HfZr2Ga2 in P4/mbm, (100) surface, 10.8 Å film by HSE06 -> calculated band gap 0.0 eV
monoclinic Ta<sub>2</sub>AgCuAl<sub>2</sub> in Pm by r²SCAN+D3(BJ)-ATM (remark: doubtful: the average over energy may be far from the value at the Fermi level itself, and can even change the other way) -> density of states within about 0.4 eV of the Fermi level 0.567 states/eV per atom
rhombohedral PtAgCu<sub>2</sub> in R-3m by PET-OMat-S (machine-learned potential) -> formation energy 0.0 eV per atom
rhombohedral Sr<sub>4</sub>IrO<sub>6</sub> in R-3c by mBJ -> largest spin moment on one atom 0.705 μB
tetragonal Ag<sub>4</sub>Zn<sub>5</sub>(100) in I4/mmm, 12.4-Å-thick slab by r2SCAN -> density of states within about 0.2 eV of the Fermi level 0.273 states/eV per atom
tetragonal NbFeNi<sub>2</sub> in I4/mmm by r2SCAN -> density of states within about 0.4 eV of the Fermi level 0.644 states/eV per atom, spin polarisation near the Fermi level -40.66 %, largest spin moment on one atom 2.525 μB
Nb<sub>3</sub>WSe<sub>8</sub>, freestanding sheet by HSE06 -> density of states within about 0.4 eV of the Fermi level 0.355 states/eV per atom
monoclinic PbGe<sub>3</sub>Sn<sub>8</sub>S<sub>8</sub>Te<sub>2</sub>Se<sub>2</sub> in Cm by HSE06 (remark: doubtful: it includes the strain energy of another functional's geometry) -> energy of mixing from Pb2Sn4S4TeSe and Ge2Sn4S4TeSe in the Cm structure 0.869 meV/atom
ZrTaNi4 in F-43m by EAM (force field) -> shear modulus (Hill average) 67.76 GPa, Young's modulus (Hill average) 177.7 GPa, elastic constant C11 228.2 GPa, elastic constant C12 121.7 GPa, elastic constant C44 79.61 GPa, highest zone-centre vibration of the computed cell 397.2 cm⁻¹
Ru2PtGa3 in P4/mmm, Co substituting for Ru, 1 in 8 by BEEF-vdW (remark: doubtful: it includes the strain energy of another functional's geometry) -> substitution energy 0.3 eV
tetragonal VPtGa(110) in I4mm, 7.8-Å-thick slab by HSEsol -> work function 4.5 eV
Zr2NbAu in P4/mmm, (110) surface, 7.3 Å film by HSE03 -> density of states within about 0.2 eV of the Fermi level 1.085 states/eV per atom
trigonal CsInVCl<sub>6</sub>(11-20) in P312, 9.8-Å-thick slab by PBEsol+DMFT (remark: not the ground state) -> largest lasting moment of a d shell in the paramagnet 2.944 μB, largest instantaneous moment of a d shell 3.040 μB
monoclinic ordered Zr<sub>0.5</sub>Ti<sub>0.5</sub>O<sub>2</sub> in P2/c by PBEsol -> hole mass (harmonic mean over directions) 1.494 m_e
SC16 GaAs in Pa-3, Bi substituting for Ga, 1 in 16 by HSE06 (remark: doubtful: it includes the strain energy of another functional's geometry) -> substitution energy 1.4 eV
orthorhombic Pd<sub>4</sub>BiAs<sub>3</sub>(010) in Imm2, 12.0-Å-thick slab by TM -> work function 5.0 eV